Calculated properties

According to G0W0+BSE, PbAl2S4 in I422, tetragonal has a refractive index at λ = 589 nm from the Bethe–Salpeter equation of 2.885. At the DFT-LDA level, Ba2Ca2SiGeSe8 in Pm (remark: doubtful: it includes the strain energy of another functional's geometry) shows a formation energy from the elements of -1.33 eV per atom. At the DFT (PBEsol) level, Sc2Ga3AlN6 in Cmmm, orthorhombic shows an average volume per atom of 9.9 Å³/atom. At the rev-vdW-DF2 level, α-iron disilicide (-0.8% biaxial strain in the (001) plane) shows a lowest ω_opt(Γ) (< 0 if imaginary) of 223.8 cm⁻¹. According to HSE06 hybrid DFT, BaMgZnGa2 in I-4m2 (remark: without LO-TO splitting) has a maximum zone-center phonon frequency (no LO-TO splitting) of 226 cm⁻¹. According to DFT (PBEsol), Ag2CdSiSTe3 in Cm, monoclinic has an electron band mass of 0.08 mₑ. At the vdW-DF-cx level, Y6Ge3Se2S in C2/m, monoclinic (+1.5% biaxial strain in the (001) plane) shows a density of states within about 0.4 eV of the Fermi energy of 0.266 states/eV per atom. According to r2SCAN meta-GGA, Cs6Br5Cl in P-62m, hexagonal has an electron band mass of 0.40 mₑ. At the SevenNet-0 (machine-learned potential) level, Ir5Pt in Cmmm shows a formation energy from the elements of 0.03 eV per atom. At the r2SCAN meta-GGA level, ordered EuCo2As0.5P1.5 in Amm2, orthorhombic (remark: doubtful: it relaxed to a cell whose proportions differ from the given one's by over 8%) shows a magnetic moment per atom of 1.68 μB per atom. According to DFT (PBEsol), InBAl6N8 in P3m1, trigonal has a hole effective mass (harmonic mean over directions) of 0.762 mₑ, an isotropic shear modulus μ (Hill approximation) of 61.70 GPa, a Hill-averaged Young's modulus of 167.6 GPa, an elastic modulus C11 of 264.9 GPa and an elastic modulus C12 of 196.2 GPa. According to r2SCAN meta-GGA, CaGa2Bi2O7 in R32 (remark: without LO-TO splitting) has a maximum zone-center phonon frequency (no LO-TO splitting) of 817 cm⁻¹. According to r2SCAN meta-GGA, ordered AlP0.2Sb0.8 in R3m, rhombohedral (at 4.5 GPa) has a relative volume change of -6.319 %. According to PET-OMAD-S (machine-learned potential), ordered Hg0.2Zn0.8Se0.2Te0.8 in Cm, monoclinic (+0.75% biaxial strain in the (001) plane) has a lowest ω_opt(Γ) (< 0 if imaginary) of 24.91 cm⁻¹. According to rSCAN, Ti2C (dititanium carbide) in P-31m, trigonal has a formation energy from the elements of -0.71 eV per atom. According to DFT (PBEsol), CdMg4S2Se3 in Imm2 has an average volume per atom of 25.0 Å³/atom. At the PET-OMat-S (machine-learned potential) level, Zn2Ga2Sn2BiSb5 in C2 shows a bulk modulus B of 40 GPa. At the PET-OMat-S (machine-learned potential) level, ordered Sn0.6Si0.4 in R-3m, rhombohedral shows an average volume per atom of 29.6 Å³/atom. According to DFT (PBEsol), PtZn2Ga in P63/mmc has a density of states within about 0.2 eV of the Fermi energy of 0.216 states/eV per atom. At the rVV10 level, Hf2SnSe6 in P-3m1, trigonal (+0.5% biaxial strain in the (0001) plane) shows an average volume per atom of 26.5 Å³/atom. At the r2SCAN meta-GGA level, Rh4Cu in I4/m, tetragonal shows an average volume per atom of 13.4 Å³/atom. At the HSE06 hybrid DFT level, ordered GaP0.5Sb0.5 in R3m, rhombohedral (on the lattice of In2PSb) shows a calculated bandgap energy of 0.00 eV. According to optB88-vdW, Mo3Cu in Immm, orthorhombic has a density of states within about 0.2 eV of the Fermi energy of 0.810 states/eV per atom and an avg. Fermi velocity v_F of 4.015 10⁵ m/s. At the TM level, Sc3PdAg2 in P4/mmm shows a formation energy from the elements of -0.42 eV per atom. According to r2SCAN meta-GGA, Bi2O2Te (bismuth oxytelluride) in I4/mmm, tetragonal (+1.6% biaxial strain in the (110) plane) has an out-of-plane strain normal to (110) of -0.931 %. At the r2SCAN+D3(BJ)-ATM level, Al4CO4 in Cmc21 (-1% uniaxial strain along [010]) (remark: without LO-TO splitting) shows a maximum zone-center phonon frequency (no LO-TO splitting) of 929 cm⁻¹. At the HSE06 hybrid DFT level, ordered Ga0.5Al0.5P0.25Sb0.75 in Amm2, orthorhombic shows a calculated lowest direct band-gap energy E_dir of 0.288 eV. According to AM05, ordered Ta0.75Nb0.25Cr2 in P-4m2, tetragonal has a density of states within about 0.4 eV of the Fermi energy of 1.078 states/eV per atom. According to HSE06 hybrid DFT, CaTiCu2Ge in I-4m2, tetragonal has an elastic modulus C33 of 118.7 GPa, an elastic modulus C44 of 45.78 GPa, a ν_VRH of 0.294, a longitudinal wave speed c_L in a polycrystal of 5.056 km s⁻¹, a transverse acoustic velocity v_T in polycrystalline form of 2.731 km s⁻¹ and a Debye temperature from elastic constants of 347.0 K. According to vdW-DF-C09, RbTaF6 (rubidium hexafluorotantalate) in Fm-3m, cubic has an elastic modulus C11 of 56.77 GPa, an elastic modulus C12 of 0.70 GPa and an elastic modulus C44 of -2.33 GPa. According to MS1, MnPtBr6 in R-3, rhombohedral (remark: doubtful: it includes the strain energy of another functional's geometry) has a formation energy from the elements of -0.53 eV per atom. According to EAM (force field), Pt4Pd3Au5 in Cm, monoclinic has a bulk modulus B of 196 GPa.